Simulation summary

Within HISS, O interstitial in amorphous Ga-Zn-O (Ga:Zn = 1:2) (at a site where it rests at charge 0 as a peroxide ion, with O bonded to Zn at 1.97 Å, Zn at 2.04 Å, Zn at 2.20 Å, and O bonded to Zn at 2.01 Å, Ga at 2.20 Å, Zn at 2.50 Å) (remark: a learned potential made the glass; not checked against measurements, and a related check on crystals missed; a single hole may be bound too weakly; one site in one model; includes a lasting rearrangement of the glass) is found to have an effective correlation energy U of -0.34 eV.